Computed values

According to r²SCAN, Ge8SnSi (space group Cm) has a density of 5.119 g/cm³, a mean distance to the nearest neighbour of 2.457 Å, a lattice constant a of 21.09 Å, a lattice constant b of 4.055 Å, a lattice constant c of 5.736 Å and a β of the conventional cell of 105.8 °.

At the PBEsol level, SrLaIr4Ge4 (space group Cmmm) shows a density of 11.62 g/cm³, a mean distance to the nearest neighbour of 2.615 Å, a lattice constant a of 5.894 Å, a lattice constant b of 10.57 Å, a lattice constant c of 5.898 Å and a mean distance from the La site to its 16 nearest neighbours of 3.302 Å.

According to r²SCAN, CsLiSnS2 (space group C2/m) has a density of 3.701 g/cm³, a mean distance to the nearest neighbour of 2.687 Å, a lattice constant a of 15.14 Å, a lattice constant b of 4.012 Å, a lattice constant c of 10.35 Å and a β of the conventional cell of 113.0 °.

At the r²SCAN level, Pt2CdGa (space group P4/mmm) (remark: doubtful: two programs disagree under PBEsol) shows a density of 14.93 g/cm³.

At the r²SCAN level, AuZrPO5 (space group C2/c) shows a density of 5.965 g/cm³, a mean distance to the nearest neighbour of 1.731 Å, a lattice constant a of 7.537 Å, a lattice constant b of 8.461 Å, a lattice constant c of 7.823 Å and a β of the conventional cell of 117.0 °.

At the r²SCAN level, Mo5W3 (space group Cmmm) shows a density of 13.60 g/cm³, a mean distance to the nearest neighbour of 2.732 Å, a lattice constant a of 6.321 Å, a lattice constant b of 8.930 Å, a lattice constant c of 4.460 Å and a mean distance from the Mo site to its first shell of neighbours of 2.832 Å.

At the r²SCAN level, CaIrCu (space group Imma) shows a density of 9.612 g/cm³, a mean distance to the nearest neighbour of 2.761 Å, a lattice constant a of 5.206 Å, a lattice constant b of 5.270 Å, a lattice constant c of 7.451 Å and a mean distance from the Cu site to its 12 nearest neighbours of 2.853 Å.

At the r²SCAN level, Hf2CoPdGe2 (space group P3m1) shows a density of 11.29 g/cm³, a mean distance to the nearest neighbour of 2.547 Å, a lattice constant a of 4.147 Å, a lattice constant c of 6.592 Å and a mean distance from the Pd site to its 7 nearest neighbours of 2.631 Å.